Within MACE-MPA-0 (machine-learned potential), NbSnSe2S2 (P2/m) (remark: doubtful: it includes the strain energy of another functional's geometry) is found to have a mixing enthalpy with respect to P2/m NbSnS4 and P2/m NbSnSe4 of -18.66 meV/atom.